Computed values

Crystal, Symmetry, Method, Average DOS within approximately ±0.2 eV of the Fermi level [states/eV per atom]
monoclinic Co1 Mo1 Rh1, #11, r2SCAN, 0.938